Relaxed structures from a DFT study of an adlayer of chd on Rh(100)

They can include metastable forms and reference structures, such as a clean host or a free molecule. Learned potentials proposed many of the starting structures, and made any amorphous part.

A slab (C36H48Rh80), relaxed in rev-vdW-DF2 with the first 48 atoms held:
164
Lattice="10.7803 0 0 0 10.7803 0 0 0 27.5" pbc="T T F"
Rh 0 0 6
Rh 2.695 0 6
Rh 5.39 0 6
Rh 8.085 0 6
Rh 0 2.695 6
Rh 2.695 2.695 6
Rh 5.39 2.695 6
Rh 8.085 2.695 6
Rh 0 5.39 6
Rh 2.695 5.39 6
Rh 5.39 5.39 6
Rh 8.085 5.39 6
Rh 0 8.085 6
Rh 2.695 8.085 6
Rh 5.39 8.085 6
Rh 8.085 8.085 6
Rh 1.347 1.347 7.906
Rh 4.043 1.347 7.906
Rh 6.738 1.347 7.906
Rh 9.433 1.347 7.906
Rh 1.347 4.043 7.906
Rh 4.043 4.043 7.906
Rh 6.738 4.043 7.906
Rh 9.433 4.043 7.906
Rh 1.347 6.738 7.906
Rh 4.043 6.738 7.906
Rh 6.738 6.738 7.906
Rh 9.433 6.738 7.906
Rh 1.347 9.433 7.906
Rh 4.043 9.433 7.906
Rh 6.738 9.433 7.906
Rh 9.433 9.433 7.906
Rh 0 0 9.811
Rh 2.695 0 9.811
Rh 5.39 0 9.811
Rh 8.085 0 9.811
Rh 0 2.695 9.811
Rh 2.695 2.695 9.811
Rh 5.39 2.695 9.811
Rh 8.085 2.695 9.811
Rh 0 5.39 9.811
Rh 2.695 5.39 9.811
Rh 5.39 5.39 9.811
Rh 8.085 5.39 9.811
Rh 0 8.085 9.811
Rh 2.695 8.085 9.811
Rh 5.39 8.085 9.811
Rh 8.085 8.085 9.811
Rh 9.445 1.337 11.695
Rh 1.371 1.369 11.726
Rh 4.032 1.359 11.734
Rh 6.735 1.361 11.711
Rh 1.361 4.038 11.722
Rh 4.04 4.018 11.743
Rh 6.736 4.046 11.727
Rh 9.441 4.031 11.723
Rh 1.352 6.737 11.742
Rh 4.038 6.743 11.74
Rh 6.734 6.729 11.732
Rh 1.359 9.437 11.741
Rh 4.029 9.445 11.735
Rh 6.73 9.423 11.714
Rh 9.429 9.413 11.727
Rh 9.421 6.729 11.754
Rh 8.149 2.694 13.524
Rh 5.343 10.747 13.537
Rh 10.706 10.755 13.523
Rh 8.043 0.023 13.588
Rh 0.081 2.674 13.635
Rh 8.082 5.32 13.62
Rh 0.009 5.371 13.6
Rh 5.366 5.354 13.615
Rh 2.686 5.458 13.552
Rh 8.053 8.008 13.628
Rh 0.006 8.116 13.6
Rh 5.392 8.13 13.562
Rh 2.641 0.038 13.653
Rh 5.484 2.637 13.677
Rh 2.692 8.097 13.682
Rh 2.79 2.812 13.795
H 5.353 0.363 15.223
H 10.643 0.475 15.253
C 7.489 1.076 15.329
C 6.016 1.364 15.309
C 0.512 1.459 15.292
H 2.735 1.963 15.286
H 9.28 3.625 15.294
H 2.569 5.118 15.269
H 7.971 9.046 15.338
C 1.957 1.064 15.353
H 8 2.097 15.366
C 3.295 4.168 15.393
H 1.028 9.723 15.361
C 4.724 4.613 15.481
C 8.87 4.646 15.464
H 9.81 6.616 15.498
C 5.941 8.256 15.545
C 0.684 8.687 15.519
H 5.396 3.743 15.624
C 10.064 5.54 15.574
H 1.624 6.777 15.646
H 5.459 7.273 15.635
C 7.407 8.088 15.613
C 1.897 7.836 15.68
H 9.618 2.081 16.51
H 4.349 9.308 16.524
H 9.082 0.291 16.565
C 7.994 0.381 16.597
C 5.481 1.752 16.641
C 10.707 2.041 16.587
H 7.284 3.746 16.621
H 4.099 6.298 16.584
C 5.417 9.154 16.644
H 9.585 9.157 16.564
H 5.871 10.137 16.602
H 7.631 10.135 16.626
H 3.445 0.242 16.736
C 2.421 0.608 16.68
H 4.455 2.111 16.69
H 0.211 3.091 16.68
H 1.793 3.28 16.733
C 2.754 3.77 16.729
C 7.974 4.6 16.685
C 4.862 5.52 16.696
H 7.362 5.499 16.691
C 10.565 8.704 16.684
C 0.029 5.335 16.83
H 5.832 6.01 16.753
H 1.081 5.606 16.897
C 7.838 7.62 16.942
C 2.522 8.15 17.033
H 8.809 7.15 17.077
H 2.714 9.222 17.092
H 3.46 7.628 17.213
C 1.698 0.711 17.812
C 6.163 1.619 17.797
C 7.543 1.059 17.898
C 0.327 1.292 17.871
C 3.353 4 17.912
C 0.175 8.306 17.91
C 8.746 4.555 18.032
C 4.607 4.793 18.019
C 10.189 4.934 17.954
C 7.091 7.868 18.044
C 5.763 8.56 18.028
H 10.392 0.478 18.097
H 8.25 1.856 18.189
C 1.562 7.839 18.201
H 5.47 4.157 18.288
H 4.986 7.844 18.358
H 8.678 3.552 18.487
H 1.581 6.765 18.463
H 2.13 0.339 18.748
H 7.592 0.325 18.724
H 5.672 1.925 18.728
H 0.254 1.99 18.727
H 10.248 8.381 18.746
H 2.877 3.62 18.823
H 8.232 5.215 18.759
H 4.516 5.536 18.835
H 5.743 9.365 18.788
H 10.767 4.876 18.886
H 7.473 7.54 19.018
H 1.941 8.36 19.103

A slab (C36H48Rh80), relaxed in rev-vdW-DF2 with the first 48 atoms held:
164
Lattice="10.7803 0 0 0 10.7803 0 0 0 27.5" pbc="T T F"
Rh 0 0 6
Rh 2.695 0 6
Rh 5.39 0 6
Rh 8.085 0 6
Rh 0 2.695 6
Rh 2.695 2.695 6
Rh 5.39 2.695 6
Rh 8.085 2.695 6
Rh 0 5.39 6
Rh 2.695 5.39 6
Rh 5.39 5.39 6
Rh 8.085 5.39 6
Rh 0 8.085 6
Rh 2.695 8.085 6
Rh 5.39 8.085 6
Rh 8.085 8.085 6
Rh 1.347 1.347 7.906
Rh 4.043 1.347 7.906
Rh 6.738 1.347 7.906
Rh 9.433 1.347 7.906
Rh 1.347 4.043 7.906
Rh 4.043 4.043 7.906
Rh 6.738 4.043 7.906
Rh 9.433 4.043 7.906
Rh 1.347 6.738 7.906
Rh 4.043 6.738 7.906
Rh 6.738 6.738 7.906
Rh 9.433 6.738 7.906
Rh 1.347 9.433 7.906
Rh 4.043 9.433 7.906
Rh 6.738 9.433 7.906
Rh 9.433 9.433 7.906
Rh 0 0 9.811
Rh 2.695 0 9.811
Rh 5.39 0 9.811
Rh 8.085 0 9.811
Rh 0 2.695 9.811
Rh 2.695 2.695 9.811
Rh 5.39 2.695 9.811
Rh 8.085 2.695 9.811
Rh 0 5.39 9.811
Rh 2.695 5.39 9.811
Rh 5.39 5.39 9.811
Rh 8.085 5.39 9.811
Rh 0 8.085 9.811
Rh 2.695 8.085 9.811
Rh 5.39 8.085 9.811
Rh 8.085 8.085 9.811
Rh 6.725 1.337 11.713
Rh 9.441 1.347 11.692
Rh 1.384 1.375 11.733
Rh 4.027 4.01 11.733
Rh 6.731 4.039 11.704
Rh 9.437 4.043 11.713
Rh 1.35 4.053 11.721
Rh 1.338 6.747 11.739
Rh 6.726 6.731 11.703
Rh 9.417 6.744 11.733
Rh 4.034 6.758 11.74
Rh 1.372 9.445 11.743
Rh 6.718 9.431 11.726
Rh 9.435 9.441 11.703
Rh 4.043 1.336 11.75
Rh 4.032 9.438 11.776
Rh 8.132 2.719 13.509
Rh 2.66 5.454 13.542
Rh 10.731 10.764 13.518
Rh 8.06 0.077 13.621
Rh 0.057 2.697 13.61
Rh 5.461 2.665 13.602
Rh 5.348 5.327 13.573
Rh 8.067 5.352 13.571
Rh 10.751 5.389 13.622
Rh 8.116 8.06 13.56
Rh 10.772 8.129 13.581
Rh 2.638 0.058 13.678
Rh 5.388 7.958 13.695
Rh 2.784 2.824 13.822
Rh 2.616 8.11 13.793
Rh 5.402 10.627 13.751
H 3.991 7.525 14.612
H 7.933 9.279 14.861
H 5.039 0.787 15.112
H 10.557 0.511 15.237
H 2.381 5.063 15.237
C 5.789 9.241 15.243
C 7.393 1.165 15.329
C 0.447 1.481 15.268
C 5.951 1.575 15.313
H 2.635 2.028 15.327
H 7.981 2.151 15.331
C 7.013 8.512 15.299
C 1.89 1.095 15.367
H 9.106 3.725 15.365
C 3.228 4.223 15.417
H 0.895 9.749 15.426
C 4.613 4.802 15.455
C 8.732 4.761 15.474
H 9.775 6.679 15.541
C 0.539 8.714 15.544
C 9.969 5.592 15.589
H 5.336 4.019 15.729
H 1.486 6.805 15.751
C 1.736 7.87 15.799
H 3.824 6.575 16.303
H 3.999 9.104 16.312
H 9.557 2.206 16.433
H 5.569 6.508 16.415
H 9.352 9.171 16.423
C 10.641 2.107 16.536
C 4.664 5.904 16.497
H 8.33 7.288 16.546
C 5.011 9.449 16.514
H 8.896 0.274 16.607
C 7.827 0.503 16.639
C 5.421 1.963 16.637
H 0.22 3.136 16.615
H 7.182 3.848 16.627
H 7.064 5.59 16.573
C 7.429 7.892 16.561
C 10.321 8.726 16.631
C 2.311 0.677 16.723
H 4.39 2.306 16.677
C 7.777 4.771 16.656
H 7.315 10.326 16.742
H 4.936 10.53 16.668
H 3.329 0.32 16.824
C 2.784 3.882 16.808
H 1.913 3.249 16.926
C 10.681 5.303 16.853
H 0.98 5.432 16.932
C 2.258 8.191 17.205
H 2.467 9.26 17.283
H 3.167 7.646 17.475
C 6.803 8.1 17.733
C 1.56 0.796 17.835
C 0.185 1.362 17.84
C 6.109 1.885 17.797
C 7.496 1.341 17.88
C 3.386 4.337 17.925
C 4.526 5.301 17.9
C 10.612 8.335 17.885
C 5.555 8.894 17.851
H 10.246 0.542 18.029
H 8.222 2.165 18.001
C 8.504 4.875 18.03
C 9.995 4.978 17.965
H 5.464 4.798 18.205
C 1.198 7.885 18.287
H 4.782 8.28 18.349
H 8.125 5.762 18.574
H 1.201 6.813 18.55
H 7.205 7.649 18.646
H 5.723 9.735 18.554
H 0.064 2.061 18.689
H 5.622 2.231 18.716
H 8.217 4.027 18.678
H 4.358 6.094 18.654
H 9.841 8.409 18.662
H 1.975 0.448 18.788
H 7.611 0.719 18.787
H 3 4.001 18.895
H 10.543 4.84 18.906
H 1.496 8.412 19.215

A slab (C36H48Rh80), relaxed in rev-vdW-DF2 with the first 48 atoms held:
164
Lattice="10.7803 0 0 0 10.7803 0 0 0 27.5" pbc="T T F"
Rh 0 0 6
Rh 2.695 0 6
Rh 5.39 0 6
Rh 8.085 0 6
Rh 0 2.695 6
Rh 2.695 2.695 6
Rh 5.39 2.695 6
Rh 8.085 2.695 6
Rh 0 5.39 6
Rh 2.695 5.39 6
Rh 5.39 5.39 6
Rh 8.085 5.39 6
Rh 0 8.085 6
Rh 2.695 8.085 6
Rh 5.39 8.085 6
Rh 8.085 8.085 6
Rh 1.347 1.347 7.906
Rh 4.043 1.347 7.906
Rh 6.738 1.347 7.906
Rh 9.433 1.347 7.906
Rh 1.347 4.043 7.906
Rh 4.043 4.043 7.906
Rh 6.738 4.043 7.906
Rh 9.433 4.043 7.906
Rh 1.347 6.738 7.906
Rh 4.043 6.738 7.906
Rh 6.738 6.738 7.906
Rh 9.433 6.738 7.906
Rh 1.347 9.433 7.906
Rh 4.043 9.433 7.906
Rh 6.738 9.433 7.906
Rh 9.433 9.433 7.906
Rh 0 0 9.811
Rh 2.695 0 9.811
Rh 5.39 0 9.811
Rh 8.085 0 9.811
Rh 0 2.695 9.811
Rh 2.695 2.695 9.811
Rh 5.39 2.695 9.811
Rh 8.085 2.695 9.811
Rh 0 5.39 9.811
Rh 2.695 5.39 9.811
Rh 5.39 5.39 9.811
Rh 8.085 5.39 9.811
Rh 0 8.085 9.811
Rh 2.695 8.085 9.811
Rh 5.39 8.085 9.811
Rh 8.085 8.085 9.811
Rh 6.724 1.34 11.727
Rh 9.427 1.344 11.723
Rh 1.372 4.048 11.708
Rh 4.052 4.034 11.72
Rh 6.746 4.022 11.741
Rh 9.434 4.04 11.712
Rh 4.045 6.74 11.698
Rh 6.755 6.716 11.731
Rh 9.44 6.747 11.747
Rh 1.34 6.778 11.728
Rh 1.342 9.437 11.733
Rh 4.019 9.434 11.735
Rh 6.731 9.428 11.725
Rh 9.435 9.433 11.73
Rh 1.353 1.366 11.758
Rh 4.028 1.351 11.771
Rh 0.02 5.377 13.522
Rh 2.673 5.366 13.502
Rh 5.438 8.095 13.51
Rh 8.071 0.028 13.636
Rh 10.754 0.028 13.597
Rh 8.026 2.712 13.553
Rh 5.389 2.767 13.639
Rh 8.102 5.324 13.636
Rh 5.368 5.432 13.618
Rh 8.088 8.073 13.578
Rh 5.381 10.729 13.607
Rh 2.682 10.764 13.645
Rh 2.709 2.725 13.683
Rh 10.773 2.672 13.672
Rh 2.722 8.074 13.679
Rh 10.752 8.155 13.717
H 1.367 8.797 14.543
C 10.147 1.273 15.081
H 2.6 5.847 15.147
H 5.091 1.648 15.238
C 8.708 1.206 15.313
H 8.168 2.255 15.271
H 10.535 3.548 15.316
C 4.746 6.533 15.301
C 3.282 6.834 15.308
H 5.369 7.506 15.276
H 4.395 8.991 15.281
C 10.392 4.69 15.409
H 8.348 9.428 15.475
C 4.649 10.054 15.459
H 3.44 4.247 15.557
C 8.95 5.015 15.557
C 8.533 8.34 15.586
C 3.357 10.75 15.648
C 4.857 2.698 15.665
C 3.439 3.152 15.678
H 8.879 6.097 15.702
H 10.284 7.05 15.717
C 9.994 8.12 15.707
H 3.533 1.032 15.784
H 1.294 1.457 15.97
C 0.245 1.379 16.226
H 1.469 5.128 16.539
H 6.323 5.785 16.536
H 6.578 9.968 16.507
C 0.39 5.035 16.613
C 5.243 5.908 16.592
C 2.699 7.072 16.65
C 5.519 10.134 16.644
C 8.367 0.723 16.729
H 8.636 3.267 16.736
H 4.816 4.91 16.659
H 1.627 7.256 16.673
H 6.693 8.058 16.678
H 2.566 9.117 16.734
H 8.597 10.434 16.733
C 8.41 4.334 16.802
C 7.756 7.84 16.788
H 7.303 0.83 16.933
H 6.617 2.465 16.92
C 5.577 2.772 16.921
H 7.329 4.423 16.924
H 7.846 6.758 16.885
C 2.67 10.193 16.874
C 2.748 2.863 17.015
H 1.731 3.257 17.035
C 10.515 8.697 16.968
H 1.679 10.615 17.047
H 0.783 8.948 17.055
H 2.675 1.788 17.194
C 10.611 1.473 17.51
C 10.584 5.147 17.823
C 3.374 6.98 17.814
C 9.191 1.284 17.896
C 4.829 6.66 17.865
C 5.008 10.316 17.874
H 5.402 7.594 18.005
C 4.994 3.106 18.099
C 9.13 4.889 18.054
C 8.283 8.465 18.105
C 9.744 8.789 18.069
C 3.54 10.411 18.138
C 3.542 3.444 18.198
H 0.566 1.652 18.302
H 8.761 2.207 18.325
H 3.387 4.54 18.254
H 7.711 9.382 18.347
H 8.639 5.809 18.417
H 3.311 0.599 18.62
H 9.135 0.549 18.722
H 0.423 5.401 18.692
H 5.064 6.03 18.744
H 2.84 7.182 18.749
H 5.679 10.357 18.741
H 9.018 4.173 18.892
H 8.068 7.781 18.948
H 3.257 9.648 18.891
H 5.599 3.103 19.013
H 10.203 9.134 19.003
H 3.123 3.047 19.142

A slab (C36H48Rh80), relaxed in rev-vdW-DF2 with the first 48 atoms held:
164
Lattice="10.7803 0 0 0 10.7803 0 0 0 27.5" pbc="T T F"
Rh 0 0 6
Rh 2.695 0 6
Rh 5.39 0 6
Rh 8.085 0 6
Rh 0 2.695 6
Rh 2.695 2.695 6
Rh 5.39 2.695 6
Rh 8.085 2.695 6
Rh 0 5.39 6
Rh 2.695 5.39 6
Rh 5.39 5.39 6
Rh 8.085 5.39 6
Rh 0 8.085 6
Rh 2.695 8.085 6
Rh 5.39 8.085 6
Rh 8.085 8.085 6
Rh 1.347 1.347 7.906
Rh 4.043 1.347 7.906
Rh 6.738 1.347 7.906
Rh 9.433 1.347 7.906
Rh 1.347 4.043 7.906
Rh 4.043 4.043 7.906
Rh 6.738 4.043 7.906
Rh 9.433 4.043 7.906
Rh 1.347 6.738 7.906
Rh 4.043 6.738 7.906
Rh 6.738 6.738 7.906
Rh 9.433 6.738 7.906
Rh 1.347 9.433 7.906
Rh 4.043 9.433 7.906
Rh 6.738 9.433 7.906
Rh 9.433 9.433 7.906
Rh 0 0 9.811
Rh 2.695 0 9.811
Rh 5.39 0 9.811
Rh 8.085 0 9.811
Rh 0 2.695 9.811
Rh 2.695 2.695 9.811
Rh 5.39 2.695 9.811
Rh 8.085 2.695 9.811
Rh 0 5.39 9.811
Rh 2.695 5.39 9.811
Rh 5.39 5.39 9.811
Rh 8.085 5.39 9.811
Rh 0 8.085 9.811
Rh 2.695 8.085 9.811
Rh 5.39 8.085 9.811
Rh 8.085 8.085 9.811
Rh 6.746 1.323 11.737
Rh 1.358 1.38 11.746
Rh 9.425 1.35 11.727
Rh 1.36 4.046 11.724
Rh 4.018 4.046 11.727
Rh 6.755 4.045 11.727
Rh 9.432 4.036 11.725
Rh 1.347 6.728 11.705
Rh 4.046 6.735 11.708
Rh 9.411 6.737 11.747
Rh 6.764 6.757 11.74
Rh 4.058 9.431 11.719
Rh 6.761 9.43 11.75
Rh 9.407 9.437 11.737
Rh 1.356 9.453 11.715
Rh 4.022 1.34 11.753
Rh 5.359 2.7 13.527
Rh 5.447 5.344 13.525
Rh 0.005 5.368 13.537
Rh 2.635 8.12 13.529
Rh 10.759 8.101 13.536
Rh 8.017 2.725 13.562
Rh 5.411 8.01 13.624
Rh 0.026 10.728 13.555
Rh 2.68 10.739 13.634
Rh 5.385 10.73 13.584
Rh 8.083 0.082 13.723
Rh 0.016 2.649 13.661
Rh 2.687 2.781 13.685
Rh 8.102 5.349 13.674
Rh 2.666 5.482 13.675
Rh 8.096 8.115 13.708
H 10.675 0.062 15.247
C 10.3 1.263 15.218
H 4.961 5.509 15.184
C 4.798 6.696 15.198
H 3.018 8.054 15.186
H 8.478 2.392 15.33
H 10.254 3.579 15.278
C 3.315 6.86 15.267
H 3.147 0.995 15.37
C 8.82 1.286 15.41
C 10.263 4.711 15.419
H 4.625 9.07 15.381
C 4.78 2.746 15.507
H 3.41 4.437 15.462
H 8.83 9.623 15.549
C 4.704 10.171 15.479
C 10.294 8.116 15.56
H 4.681 1.673 15.685
C 3.429 3.34 15.66
C 8.881 5.196 15.664
H 8.898 6.288 15.718
H 10.442 7.036 15.726
C 8.867 8.529 15.682
C 3.336 10.7 15.668
H 1.4 1.788 16.148
H 6.767 2.843 16.29
H 1.468 4.893 16.316
H 6.596 6.615 16.32
H 1.392 9.053 16.28
C 0.346 1.659 16.37
H 5.892 4.349 16.373
H 6.601 10.001 16.442
C 5.783 3.268 16.496
C 0.406 4.95 16.529
C 5.58 6.99 16.469
C 0.36 8.835 16.535
C 2.741 6.758 16.625
H 5.661 8.072 16.579
C 5.627 10.455 16.637
H 5.785 0.752 16.685
H 1.676 6.944 16.72
C 8.421 0.923 16.853
H 7.382 1.188 17.028
H 8.328 3.586 16.986
C 8.375 4.677 17.007
C 2.797 10.514 17.011
H 8.486 10.619 16.955
C 2.965 3.154 17.061
C 8.347 8.2 17.084
H 1.764 0.009 17.204
H 8.254 7.121 17.218
H 1.919 3.28 17.322
H 7.37 5.036 17.251
H 7.35 8.609 17.261
C 10.664 1.814 17.622
C 4.947 6.426 17.75
C 3.464 6.569 17.745
C 10.756 5.152 17.788
C 10.665 9.109 17.763
C 5.323 2.925 17.93
H 5.208 5.367 17.894
C 9.257 1.535 17.995
C 5.051 10.01 17.998
C 3.834 2.98 18.078
C 3.57 10.184 18.071
H 5.685 1.923 18.224
C 9.317 5.09 18.169
C 9.285 8.743 18.206
H 5.325 8.967 18.233
H 0.575 2.117 18.415
H 8.775 2.442 18.4
H 0.54 9.576 18.506
H 0.71 5.316 18.587
H 8.999 6.052 18.608
H 5.377 6.942 18.629
H 5.801 3.606 18.662
H 2.939 6.532 18.706
H 8.81 9.61 18.702
H 9.246 0.829 18.848
H 5.526 10.602 18.806
H 9.194 4.368 19
H 9.361 7.988 19.013
H 3.435 2.913 19.098
H 3.105 10.128 19.061
